Simulation summary

r2SCAN run on ZnHf4N3 (P6_3/mmc) finished: spin polarisation of the current, negative for the minority spin = 0.00 %, lowest plasma frequency of any direction = 3.09 eV, highest plasma frequency of any direction = 3.39 eV, resistivity times mean free path = 19.1 10⁻¹⁶ Ω m², resistivity times mean free path, along the best axis = 17.9 10⁻¹⁶ Ω m², resistivity times mean free path, along the worst axis = 22.1 10⁻¹⁶ Ω m²
r2SCAN run on Sc6Co2In (Immm), (110) surface finished: work function = 3.6 eV
r2SCAN+U run on GaNbI8 (Cmcm) finished: volume = 44 Å³/atom
r2SCAN run on Ca3Ni4As4 (Immm) finished: shear modulus = 64 GPa, Young's modulus = 158 GPa
PBEsol run on In3SnO6 (R-3) finished: phonon-limited resistivity at 300 K = 15 μΩ cm
r2SCAN run on PbPd3O6 (Cmmm) finished: formation energy = -0.7 eV/atom
r2SCAN run on PbAs2O6 (P-31m), (11-22) surface finished: surface energy = 0.6 J/m2
r2SCAN's bands fitted to HSE06's (with spin-orbit coupling) run on Zn4SeS3 (R3m) finished: band gap of the bands used, in HSE06 with spin-orbit coupling = 2.60 eV
r2SCAN run on CaLaMgTaO6 (Pc) finished: volume = 12 Å³/atom
r2SCAN+rVV10 run on TeSe (P1) finished: bulk modulus = 23 GPa
r2SCAN, without spin-orbit coupling, over all directions run on SrSi2O5 (Cmce) finished: mean electron effective mass = 0.45 m_e
phonons alone in PBEsol, at 300 K run on CaScPd2 (P4/mmm) finished: mean free path of electrons at 300 K = 13.2 nm
HSE06 run on MgZnSeS (P3m1) finished: formation energy = -1.2 eV/atom
r2SCAN run on wurtzite MgTe (P6_3mc) finished: lattice thermal conductivity along a at 300 K by the Boltzmann equation in r2SCAN = 15.18 W/(m K), lattice thermal conductivity along b at 300 K by the Boltzmann equation in r2SCAN = 15.18 W/(m K), lattice thermal conductivity along c at 300 K by the Boltzmann equation in r2SCAN = 18.39 W/(m K), free path beyond which half of the heat is carried at 300 K by the Boltzmann equation in r2SCAN = 114.6 nm, mean lattice thermal conductivity with one isotope of each element at 300 K by the Boltzmann equation in r2SCAN = 17.14 W/(m K), share of the heat-carrying phonons' scattering that is by four-phonon collisions at 300 K by the Boltzmann equation in r2SCAN = 21.0 %
r2SCAN+U+rVV10 run on Ca3Mo2O7 (Cc) finished: share of the heat-carrying phonons' scattering that is by four-phonon collisions at 300 K by the Boltzmann equation in r2SCAN+U = 4.0 %, free path beyond which half of the heat is carried at 300 K by the Boltzmann equation in r2SCAN+U = 41.8 nm
HSE06 run on CeBi2O4Se (P4/mmm) finished: computed band gap = 1.1 eV
Boltzmann equation in r2SCAN+U run on Sr2CuSb2O8 (C2/m) finished: share of the lattice thermal conductivity that is tunnelling between modes at 300 K by the Boltzmann equation in r2SCAN+U = 4.00 %, mean width of the phonons, as a share of their frequency, at 300 K by the Boltzmann equation in r2SCAN+U = 1.70 %
Boltzmann equation in r2SCAN run on Mg3TeSe2 (Cmc2_1), temperature: 300 finished: mean lattice thermal conductivity at 300 K by the Boltzmann equation in r2SCAN = 9.57 W/(m K), lattice thermal conductivity in r2SCAN at 300 K in the worst direction = 8.50 W/(m K), ratio of the best direction's lattice thermal conductivity to the worst's at 300 K by the Boltzmann equation in r2SCAN = 1.29, mean width of the phonons, as a share of their frequency, at 300 K by the Boltzmann equation in r2SCAN = 0.77 %, share of the lattice thermal conductivity that is tunnelling between modes at 300 K by the Boltzmann equation in r2SCAN = 1.02 %
r2SCAN with spin-orbit coupling run on Ga4Sb3As (I-42m) finished: inversion energy by r2SCAN (negative if inverted) = 0.34 eV
r2SCAN+rVV10 run on MgGe2Sb2 (Cmcm) finished: computed band gap = 0.0 eV
r2SCAN run on HfZr3N4 (Pm-3m) finished: bulk modulus = 269 GPa
r2SCAN+rVV10 run on MnTa3Se8 (Imm2) finished: net magnetic moment = 0.1 μB/atom
r2SCAN+U run on CsCuO2 (Cmcm) finished: net magnetic moment = 0.0 μB/atom
G0W0@r2SCAN (with r2SCAN's spin-orbit coupling added) run on antiperovskite Ca3BiN (Pm-3m) finished: computed least direct gap by G0W0 with spin-orbit coupling = 1.07 eV, computed excess of the least direct gap over the band gap by G0W0 with spin-orbit coupling = 0.00 eV